Calculated properties

According to PW6B95-D3(BJ)//ωB97X-D3(BJ) (ωB97X-V for some structures), the gas-phase ligand-exchange reaction WOCl4 + Zn(C2H5)2 → WO(C2H5)Cl3 + Zn(C2H5)Cl (remark: not checked against measurements) has an enthalpic barrier at 298 K from infinitely separated reactants along the singlet reaction path of -29.7 kJ mol⁻¹.
At the DFT (r2SCAN) level, a Ti atom (bonded to 5 N at 1.98 to 2.17 Å; in the electrode's outer plane) in a stack of TiN(001)/amorphous SiO2/TiN(001) with an excess of 1.7 O atoms nm⁻² (remark: one small model of the interface) shows a q_Bader(Ti) in the ground state of 1.87 e.
At the RPBE//r²SCAN+rVV10 level, the ligand transfer F* + SiCl(CH3)3 → Cl* + SiF(CH3)3, which hands Cl to the added Al atom (originally bonded to 5 F) on α-AlF3(01-12) carrying one AlF3 adspecies (1.92 nm² surface cell) (remark: not checked against measurements) shows an initial-state adsorption energy E_ads (negative values indicate binding) of 0.04 eV, a reaction energy at infinite separation of both reactants and products of -0.04 eV, an energy of reaction from the isolated reactants to the adsorbed products, without desorption of 0.36 eV and an energy change on desorption of the gaseous product of -0.40 eV.
At the PBEsol ΔSCF on HSE06 geometries level, a Si atom (bonded to 3 N at 1.76 to 1.82 Å and 1 Si at 2.38 Å; 1.6 Å from the defect's centre; 6.0 Å into the amorphous Si3N4 from the interface) at an N vacancy (charge -1; 4.6 Å into the amorphous Si3N4 from the interface) in a stack of Si3N4 capped with SiO2 (remark: atoms' shifts narrowly missed their lab check; one small model of the interface; the frozen core made Si's shifts 12% too large in test molecules) shows a change in the same atom's Si 2p binding energy on introducing the defect of -1.10 eV, an initial-state Si 2p binding energy shift relative to the same atom in the defect-free structure of -0.67 eV and a screening part of the defect-induced Si 2p core-level shift (same atom, with vs. without the defect) of -0.43 eV.
At the r²SCAN on r²SCAN+rVV10 geometries level, the reaction Si-OH + H2O → Si-OH + H2O of one molecule with one Si-OH bond in amorphous SiO2 with one OH group to six Si (modelled as Si36O75H6) (at one 1.62 Å bond picked as typical, with the attacked Si bonded to 4 O, and the leaving O to 1 H and 1 Si at an angle of 118° to the bond) (remark: not checked against measurements; the glass is a bond-switching model) shows a ΔE(free molecule + empty glass → pre-reaction complex) of -0.37 eV.
According to DFT (PBEsol), orthorhombic Pca2₁ Hf0.5Zr0.5O2 (0% biaxial strain relative to the polar phase's (111) plane, lowest-energy orientation for this phase, one Hf16Zr16O64 SQS cell) (remark: not checked against measurements) has a smallest of the three pseudocubic lattice parameters of 5.035 Å, a second-longest pseudocubic lattice parameter of 5.056 Å and a pseudocubic long-axis length of 5.241 Å.
According to DFT (PBEsol), a rutile TiO2 supercell (8 formula units) containing 1 oxygen vacancy and 1 Mg substituting for Ti (film orientation: (101), in-plane lattice: clamped to IrO2, space group: P1, configuration: lowest in energy found, axes: ideal rutile cell) (remark: the same calculation in r2SCAN+rVV10 missed its lab check; for one orientation of the dopants; the cell is polar, so this may be a frozen ferroelectric's response; r2SCAN+rVV10 missed a lab check of how strain shifts anatase's soft mode; undoped rutile TiO2 comes out much too soft) has a soft-mode frequency (E ∥ a) of 43 cm⁻¹, a frequency of the soft mode polarized along b of 43 cm⁻¹, a soft-mode frequency along the c axis of 93 cm⁻¹, a proportion of the ionic dielectric response along a arising from the soft phonon of 0.14, a b-axis soft-mode contribution normalized to the b-axis ionic dielectric constant of 0.15 and a soft-mode fraction of the ionic dielectric constant along c of 0.21.
According to HSE06 on r²SCAN+rVV10 geometries, a Pca2_1 HfO2 (011) slab in vacuum (8 cation layers) (polarization axis c, -3% applied biaxial strain, 1 OH⁻ bound to the positively poled surface and as many H⁺ to the negatively poled one per 35 Å² cell) (remark: not checked against measurements) has a ΔE_bulk of the parent crystal at the same strain vs. the strain-free m-phase (P21/c) of 155.9 meV per cation.
According to ωB97M-V/SMD//B3LYP-D4, the Si-N bond-breaking reaction between the SiON model cluster Si(OSiH3)2(OH)-NHSiH3 and water in aqueous solution (3 additional explicit water molecules, pure water, associative mechanism) (remark: this method missed its lab check) has a free energy of the pre-reaction complex with respect to the isolated reactants at 25 °C of 11.5 kJ mol⁻¹, a Gibbs free energy change at 25 °C from the separated reactants to transition state 1 (Si-O bond-forming step) of 48.6 kJ mol⁻¹, a Gibbs free energy at 25 °C of adduct intermediate Int1 referenced to the infinitely separated reactants of 47.8 kJ mol⁻¹, a G(INT2, adduct) − G(separated reactants) at 25 °C of 83.1 kJ mol⁻¹, a relative free energy ΔG of the adduct INT3 at 25 °C with the separated reactants as reference of 22.3 kJ mol⁻¹ and a product-complex free energy at 25 °C, referenced to the free reactants of -15.0 kJ mol⁻¹.
According to HSE06 (partly with r²SCAN force constants) + T-matrix and Boltzmann transport, a Ti_Al center in AlN (neutral spin-1/2 center, direction-averaged) (remark: the same calculation in r2SCAN missed its lab check; leaves out scattering by the defect's spin or reorientation) has a defect concentration giving ΔκL/κL,0 = −10% at 300 K of 6.5e+18 per cm³ and a defect concentration giving ΔκL/κL,0 = −50% at 300 K of 1.2e+20 per cm³.
According to RPBE, LuPd2Si2 (I4/mmm) has an a-axis lattice constant of 4.1424 Å and a lattice constant c of 10.0346 Å.
At the LAK + Boltzmann transport with a constant mean free path level, SrGaGe (P63/mmc) (r2SCAN structure) (remark: not checked against measurements) shows a three-axis average of the transverse orbital MR at a field-mean free path product of 100 T nm of 0.67 %, a three-axis average of the transverse orbital MR at a field-mean free path product of 1000 T nm of 30 %, a longitudinal orbital MR (three-axis average, field × mean free path = 100 T nm) of 0.26 % and a longitudinal orbital MR (three-axis average, field × mean free path = 1000 T nm) of 11 %.
According to DFT (r2SCAN), Fe on Zn's site at the prismatic stacking fault on (11-20) in ZnO (P63mc) (with a shift of 1/2[1-101], charge +1) has a Bader charge of Fe at the site nearest the fault plane of 1.73 e, a distance between iron and its closest atom, for Fe on the site nearest the fault plane of 1.887 Å, a Q_Bader(Fe), far from the fault of 1.74 e and a dNN(Fe) far from the fault of 1.9 Å.
At the r²SCAN+rVV10 level, Si in place of Al at the 180° domain wall on (10-10) in wurtzite AlN (the zigzag inversion boundary IDB*, at +4% biaxial strain across the polar axis, charge +1, one defect per 94 Å² of wall) (remark: not checked against measurements; uncorrected for its images' field, which can attract the wall) shows a domain-wall binding energy of the defect (positive = bound) of 0.064 eV and an abs(E_domain 1 − E_domain 2) of the defect of 0.000 eV.
At the ωB97M-V//ωB97X-D3(BJ) level, the appearance of Sr⁺ from gas-phase SrH under electron impact (co-products: H + 2 e⁻) (remark: not checked against measurements) shows a thermochemical threshold at 0 K of 7.41 eV.
According to hybrid DFT (HSE06), a N_O center in rutile GeO2 (P4_2/mnm) (charge-neutral, 1 unpaired spin) has an on-site spring constant k_min of nitrogen in the most compliant direction of 9.8 eV/Å², an on-site force constant of N along the intermediate principal axis of 23.1 eV/Å² and an on-site force constant of N along the stiffest direction of 33.4 eV/Å².
At the r²SCAN on HSE06 geometries level, the C_i–C_i center in cubic diamond (C) (charge +1, spin 1/2, about C2h symmetry, nucleus: C with 3 C at 1.33 to 1.35 Å, part of the defect and with the most spin, mean of 2 alike) shows a local spin population from Voronoi analysis of 0.303 electrons.
According to rev-vdW-DF2 on r²SCAN+rVV10 geometries, the reaction Si-N + NH3 → Si-NH2 + H-N of one molecule with one Si-N bond in hydrogenated amorphous SiCN with 21 atomic percent hydrogen (simulated as Si46N32C26H28) (cleavage of one typical 1.86 Å bond between the attacked Si (bonded to 2 N, 2 C) and N (bonded to 3 Si, at 117° and 128° to the cleaved bond)) (remark: barely checked against measurements; the glass is a bond-switching model; this glass's gap and easiest reactions may be those of defects; probably about 0.2 eV too low, to judge by coupled cluster on molecules; a higher saddle may lie on the way; counted from a lower form of the glass) has a relative TS energy ΔETS (w.r.t. the gas-phase reactant and guest-free glass) of 2.58 eV.
According to hybrid DFT (HSE06), Co on Zr's site in monoclinic ZrO2 (P21/c) has a shortest Co–O separation, defect charge -2 of 2.06 Å and a cobalt displacement from the lattice site in the -2 charge state of 0.10 Å.
At the ωB97M-V//r²SCAN+rVV10 level, an inhibitor layer of p-toluidine (bound by toluidine + OH* → C7H8N* + H2O) on amorphous SiO2 with 4.1 OH/nm² (1.45 nm² supercell) (remark: r2SCAN+rVV10 missed its lab check on layers' densities and losses; one patch of a glass that a learned potential made; the slab has a lower form; this layer may not form) shows a differential reaction energy per molecule between coverages of 0 and 0.7 nm⁻² of -0.03 eV, a differential reaction energy per molecule between coverages of 0.7 and 1.4 nm⁻² of -0.01 eV, a differential reaction energy per molecule between coverages of 1.4 and 2.1 nm⁻² of 0.00 eV and a differential reaction energy per molecule between coverages of 2.1 and 2.8 nm⁻² of 0.10 eV.
At the DFT (r2SCAN) level, Al (Fm-3m) (in tension along [210], other stresses relaxed) shows a bond length d of the most stretched Al–Al pair at a tensile strain of 12.5% of 3.160 Å, a bond length d of the most stretched Al–Al pair at a tensile strain of 15% of 3.241 Å and a bond length d of the most stretched Al–Al pair at a tensile strain of 17.5% of 3.324 Å.
At the harmonic transition-state theory on RPBE//rev-vdW-DF2 level, N(CH3)2 transfer from adsorbed AlH(N(CH3)2) to the Mo(110) surface (leaving adsorbed AlH) (remark: a bond is so stretched that an adsorbate may be little more than its pieces; the barrier may be far too high, as the path may not begin at the reactant's lowest pose) shows a base-10 logarithm of the forward reaction rate constant in s⁻¹ at 200 °C of 7.1, a base-10 logarithm of the forward reaction rate constant in s⁻¹ at 300 °C of 8.2 and a base-10 logarithm of the forward reaction rate constant in s⁻¹ at 400 °C of 8.9.
At the transition-state theory on rev-vdW-DF2//r²SCAN+rVV10 level, tetrakis(dimethylamido)hafnium adsorbed on a full inhibitor layer of HCOOH (bound by HCOOH → CHO2* + ½ H2; 7.4 per nm²) on clean W(110) surface (1.48 nm² supercell, gas pressure 10 Pa) (remark: not checked against measurements; with estimated vibrations) shows a log10(θ) at adsorption-desorption equilibrium for the intact molecule, 250 °C, reactions ignored of -9.4.
According to BEEF-vdW on rescaled rev-vdW-DF2 geometries, H penetration into Ir(100) (1.7 H atoms/nm², from the lowest-energy site within 2.15 Å below the surface to the lowest-energy site at a depth of 2.15–4.3 Å) (remark: the real surface reconstructs, unlike this one) has an Ea (overall, without ZPE) of 0.26 eV.